{"formula": "Cl_O in amorphous In-Ga-Zn-O (In:Ga:Zn = 2:1:1)", "case": "O site, originally CN = 3 with r(O–Ga) = 1.83, 1.84 Å and r(O–Zn) = 2.03 Å", "xc": "HSE06", "remark": "a learned potential made the glass; not checked against measurements; one site in one model", "Fermi level, counted upwards from the conduction band minimum, at which the ion takes two electrons and parts into a neutral O vacancy and a distant ion (charge +1) [eV]": 0.15}
{"formula": "one F atom replacing one O atom in amorphous In-Ga oxide (In:Ga atomic ratio 3:1)", "case": "O site originally coordinated by Ga (1.95 Å) and three In (2.14, 2.26 and 2.45 Å)", "xc": "r²SCAN", "remark": "a learned potential made the glass; not checked against measurements; one site in one model; includes a lasting rearrangement of the glass", "Fermi level, counted upwards from the conduction band minimum, at which the ion takes two electrons and parts into a neutral O vacancy and a distant ion (charge +1) [eV]": 1.11}
{"formula": "Cl on O's site in amorphous Ga2O3", "case": "mean over sites", "xc": "HISS", "remark": "a learned potential made the glass; not checked against measurements", "Fermi level, counted upwards from the conduction band minimum, at which the ion takes two electrons and parts into a neutral O vacancy and a distant ion (charge +1) [eV]": -0.75}
{"formula": "F_O in amorphous In-Ga-Zn-O (In:Ga:Zn = 2:1:3)", "case": "average over sites", "xc": "HSE06", "remark": "a learned potential made the glass; not checked against measurements; some of the neutral vacancies are shallow in r2SCAN, and may ionise in a larger cell", "Fermi level, counted upwards from the conduction band minimum, at which the ion takes two electrons and parts into a neutral O vacancy and a distant ion (charge +1) [eV]": 0.71}
{"formula": "one F atom replacing one O atom in amorphous In-Ga oxide (In:Ga atomic ratio 1:2)", "case": "average over sites", "xc": "DD-PBE0", "remark": "a learned potential made the glass; not checked against measurements", "Fermi level, counted upwards from the conduction band minimum, at which the ion takes two electrons and parts into a neutral O vacancy and a distant ion (charge +1) [eV]": 0.01}
{"formula": "one F atom replacing one O atom in amorphous In-Ga oxide (In:Ga atomic ratio 1:1)", "case": "O site originally coordinated by two Ga at 1.98 and 2.04 Å and two In at 2.16 and 2.54 Å", "xc": "HISS", "remark": "a learned potential made the glass; not checked against measurements; one site in one model", "Fermi level, counted upwards from the conduction band minimum, at which the ion takes two electrons and parts into a neutral O vacancy and a distant ion (charge +1) [eV]": 0.71}
{"formula": "one F atom replacing one O atom in amorphous In-Zn oxide (In:Zn atomic ratio 2:1)", "case": "at the position of a host O atom formerly bound to In (2.05 Å), In (2.11 Å) and In (2.13 Å)", "xc": "HSE06 (relaxed in HSE06)", "remark": "a learned potential made the glass; not checked against measurements; one site in one model; includes a lasting rearrangement of the glass", "Fermi level, counted upwards from the conduction band minimum, at which the ion takes two electrons and parts into a neutral O vacancy and a distant ion (charge +1) [eV]": 0.75}
{"formula": "one F atom replacing one O atom in a-InGaZnO4 cooled at a rate of 3 K ps⁻¹", "case": "nearest neighbors of the original O atom: Ga (1.85 Å), Zn (1.96 Å), In (2.16 Å), In (2.38 Å)", "xc": "DD-PBE0", "remark": "a learned potential made the glass; not checked against measurements; one site in one model", "Fermi level, counted upwards from the conduction band minimum, at which the ion takes two electrons and parts into a neutral O vacancy and a distant ion (charge +1) [eV]": -0.13}
{"formula": "F_O in amorphous In-Ga-Zn-O (In:Ga:Zn = 1:3:2)", "case": "O site originally coordinated by Ga (1.82 Å) and three Zn (1.99, 2.00 and 2.02 Å)", "xc": "r²SCAN", "remark": "a learned potential made the glass; not checked against measurements; one site in one model", "Fermi level, counted upwards from the conduction band minimum, at which the ion takes two electrons and parts into a neutral O vacancy and a distant ion (charge +1) [eV]": 0.52}